Calculated properties

α-GeSe in Pnma, F on Se's site; r2SCAN+rVV10; Bader charge of the F atom in charge state +1 -0.77 e; Bader charge of the F atom in charge state -1 -0.79 e
a-Al2O3 with an OH site density of 7.2 sites/nm², reaction O-H* + MoCl5 → O-MoCl4* + HCl at a full inhibitor layer of phenol (bound by phenol + OH* → C6H5O* + H2O; 3.6 per nm²), 1.11 nm² cell; HSE06-D3(BJ)//r2SCAN+rVV10 (remark: not checked against measurements; from a constrained structure, not a true saddle; its electronic state is in doubt; one patch of a glass that a learned potential made; the slab has a lower form); saddle-point energy relative to the isolated reactants 1.74 eV; barrier height measured from the adsorbed state 2.51 eV; transition-state energy difference between the inhibited and uninhibited surfaces (inhibited − uninhibited, each at its best site) 3.19 eV
a shorted capacitor of wurtzite AlN (0001) between Zr(0001) electrodes, 8 cation planes thick, hcp Zr strained to fit the film, single domain; TASK on r2SCAN+rVV10 geometries (remark: the same calculation in HSE06 missed its lab check; an electrode reconstructed; an interface reacted); electron barrier height for polarization directed away from the interface 2.94 eV; Schottky barrier for electrons Φ_Bn (P toward the contact) 3.52 eV; hole Schottky barrier height with polarization pointing away from the interface 3.09 eV; hole Schottky barrier height with polarization pointing toward the interface 2.50 eV
ordered Hf0.5Zr0.5O2 in P21, #4, B(Hf), an ordered alloy; DD-RSH-CAM (remark: the carriers may be the host's own; a charge may not be stable; this method missed its lab check); most positive stable charge state 3 e
gaseous ZnEt2(C2H4); PBE0-D3(BJ); minimum Zn-C distance from the central atom to a ligand 1.946 Å; maximum centre–ligand Zn–C bond distance 3.172 Å; intrinsic atomic orbital partial charge on the central zinc 1.16 e; QTAIM atomic charge q(Zn) at the central atom 0.80 e
Si0.5Ge0.5(100)-(2×1):H (1 H per dimer atom), reaction Si-H* + SiH3Me → Si-SiH2Me* + H2 (SiH3Me = methylsilane), 1.22 nm² cell, gas at 10 Pa; transition-state theory on ωB97M-V//r2SCAN+rVV10 (remark: r2SCAN+rVV10 missed its lab check on sticking probabilities; one random arrangement of the alloy; other bonds change too; with estimated vibrations); log10(k/s⁻¹) from the adsorbed state at 250 °C -12.5
the gas-phase dissociative ionization e⁻ + ClO2F → ClOF⁺ + O + 2 e⁻; ωB97M-V//ωB97X-D3(BJ) (remark: not checked against measurements); thermochemical onset at 0 K 13.66 eV
hydrolytic cleavage of the silicon–carbon bond in Si(OH)3-CH2SiH3 (a molecular model for SiC or SiCO) by liquid water, 3 further explicit waters, in pure water, an alternative to the lowest path found, dissociative path; DLPNO-CCSD(T)/CBS//B3LYP-D4 plus ωB97M-V/SMD solvation (remark: this method missed its lab check); free energy of activation ΔG_act (25 °C, max. rise from reactants or any prior minimum) 212.5 kJ/mol
bare copper (111) substrate, band of the skeletal bend at CH bonded to two C (mixed with the skeletal bend at C bonded to two C and N; the 3rd highest in wavenumber of 5 such; one mode per cell) at the reacting site after the step aniline → NHPh* + H* (aniline dissociates at a bond to H), 0.9 nm² cell; PBEsol (remark: such values missed their lab check in r2SCAN+rVV10; the product may have lower forms); wave number (harmonic) 674 1/cm
bare Mo(110), Si atom (in ClH2Si; bonded to 2 H and Cl, and to 3 Mo of the surface) of the adsorbed product of the step SiH2Cl2 → SiH2Cl* + Cl*, coverage 0.89 per nm²; RPBE ΔSCF on r2SCAN+rVV10 geometries (remark: not checked against measurements; the product may have lower forms); E_B(Si 2p3/2) + Φ(adsorbate-free surface) − E_B(Si 2p3/2, Si bonded to 2 H and 2 Cl in SiH2Cl2 gas) -3.89 eV
the gas-phase reaction SeH(OEt) → Se + EtOH; r2SCAN-D4//PBE0-D3(BJ) (remark: not checked against measurements); heat of reaction at 298 K (ΔH, negative if exothermic) 104.8 kJ/mol
peroxide defect formed by hole self-trapping (charge state +2) in amorphous In-Ga-Zn-O (In:Ga:Zn = 2:3:1), on atoms within a few Å of an O site at the top of the valence band, originally bonded to Zn at 1.90 Å, Zn at 1.92 Å, In at 2.07 Å; HISS (remark: a learned potential made the glass; not checked against measurements, and a related check on crystals missed; one site in one model); trap depth E_c − E_t (2+/0) 2.14 eV; trap level E_t − E_v (2+/0) 1.34 eV
gaseous As(OH)2, name: dihydroxoarsenic; binary-encounter-Bethe (BEB) theory on Hartree-Fock orbitals with an ωB97M-V threshold (remark: not checked against measurements); total EI cross section (8 eV) 0.0280 Å²; total EI cross section (10 eV) 0.306 Å²; total EI cross section (12 eV) 0.559 Å²; total EI cross section (15 eV) 1.11 Å²; total EI cross section (20 eV) 2.44 Å²; total EI cross section (30 eV) 4.55 Å²
gas-phase dissociative electron attachment e⁻ + AlMeCl2 → AlCl2⁻ + CH3; PBE0-D3(BJ)//ωB97X-D3(BJ) (remark: not checked against measurements); thermochemical onset at 0 K 1.21 eV
In-Zn-O in the amorphous phase (In:Zn at. ratio 1:2), O atom (neighbours Zn at 1.92 Å (which has 3 O), Zn at 2.00 Å (5 O), In at 2.08 Å (4 O); 3.13 Å from the defect) at interstitial H (charge -1; as H on metal; nearest metals Zn at 1.6 Å, In at 2.3 Å, In at 2.5 Å, Zn at 2.8 Å and In at 3.1 Å); r²SCAN (remark: not checked against measurements; a learned potential made the glass; the structure isn't a minimum in HSE06; usually not the lowest form at this charge; includes a lasting rearrangement of the glass; without the cell's charged background, about 0.2 eV higher per unit of positive charge; with the core hole its sign may differ); initial-state ΔBE(O 1s) vs. the O mean in the defect-free film 0.41 eV; initial-state O 1s core-level binding energy shift relative to the same atom in the defect-free structure 0.49 eV
substitutional Ba on the Mo site in freestanding 2H-MoS2 monolayer; HSE06 (remark: such values missed their lab check); trap level E_t − E_v (-/2-) 2.27 eV; trap depth E_c − E_t (-/2-) -0.05 eV; (-1/-2) charge transition level relative to the vacuum level -4.11 eV
Ti(N(CH3)2)2 adsorbed on Si-terminated C54-TiSi2(111); rev-vdW-DF2 (remark: this method missed its lab check); E_f (vs. Ti(s), CH4(g), NH3(g), H2(g)) 1.28 eV
glassy InGaZnO4, O atom (bonded to 1 In, 1 Ga and 2 Zn; 3.10 Å from the defect) at interstitial H (charge +1; as a hydroxyl; nearest metals Zn at 2.3 Å, Zn at 2.3 Å, Zn at 2.6 Å, Zn at 2.6 Å and In at 2.8 Å); r²SCAN (remark: such values missed their lab check; a learned potential made the glass); electric quadrupole coupling constant C_Q of the O-17 nucleus 3.91 MHz; EFG asymmetry parameter η 0.17
Rh (metallic rhodium) in Fm-3m, #225, S bound to a monovacancy; r²SCAN (remark: not checked against measurements); log₁₀ c_v for 50% S trapping at 100 °C (c_v in vacancies per host atom) -38.9; log₁₀ c_v for 50% S trapping at 400 °C (c_v in vacancies per host atom) -22.4; log₁₀ c_v for 50% S trapping at 800 °C (c_v in vacancies per host atom) -14.8
transition state of the gas-phase reaction RuO4 + Si(NH2)4 → RuO3(NHSi(NH2)3)(OH), singlet path; second reactant: a molecular model of an amino group; surface modeled: silicon nitride; ωB97X-D3(BJ) (remark: spin-contaminated); length of the breaking H–N bond 1.34 Å; order of the breaking hydrogen-nitrogen bond from Mayer analysis 0.37; Ru···N separation in the nascent bond 2.18 Å; Mayer bond order (MBO) of the Ru–N bond being formed 0.64; H···O separation in the nascent bond 1.16 Å; Mayer bond order (MBO) of the H–O bond being formed 0.57
W native oxide, modeled as a-WO3 with 4.1 OH/nm², reaction butanal → C4H7O* + H* (by C-H scission), 1.46 nm² cell; r2SCAN+rVV10 (remark: an unconfirmed saddle; its electronic state is in doubt; one patch of a glass that a learned potential made); Bader net atomic charge of the reacting C at the saddle point 1.01 e; Bader net atomic charge of the reacting H at the saddle point 0.55 e
Cl-covered Si(001)-2×1, strained by +3.0% in its plane, reaction Sn (second layer) + Si (top layer) → Sn (top layer) + Si (second layer) (direct exchange between the top two layers; the two bonded atoms swap places directly, with no adatom or vacancy to help), 2.51 nm² cell; transition-state theory on rev-vdW-DF2//r2SCAN+rVV10 (remark: not checked against measurements); log10 k (k in s⁻¹) at 400 °C -9.1; log10 k (k in s⁻¹) at 600 °C -3.9; log10 k (k in s⁻¹) at 800 °C -0.7; log10 k (k in s⁻¹) at 1000 °C 1.6
diamond cubic Si in Fd-3m, interstitial B, charge -1, atom: Si with 1 B at 1.94 Å and 3 Si at 2.30 to 2.57 Å, part of the defect; r2SCAN ΔSCF (remark: such values missed their lab check; one k-point can split like atoms by about 0.3 eV; the frozen core may make Si's shifts 10 to 20% too large); ΔBE(Si 2p) vs. defect-free bulk -0.53 eV; Si 2p BE shift due to initial-state effects, relative to the perfect lattice -0.31 eV; final-state contribution to the Si 2p core-level shift relative to the perfect crystal -0.22 eV
amorphous In-Ga-Zn-O (In:Ga:Zn = 1:2:1), O atom (of a hydroxyl; neighbours Zn at 1.94 Å (which has 4 O), Ga at 1.96 Å (5 O), Zn at 2.23 Å (5 O); H at 0.978 Å; 0.98 Å from the defect) at interstitial H (charge +1; as a hydroxyl; nearest metals Ga at 2.3 Å, Zn at 2.4 Å, Ga at 2.5 Å, Zn at 2.7 Å and Ga at 2.9 Å); LAK ΔSCF on r2SCAN geometries (remark: a learned potential made the glass; without the cell's charged background, about 0.2 eV higher per unit of positive charge); XPS chemical shift ΔE_b of the O 1s level relative to its mean in the defect-free film 2.06 eV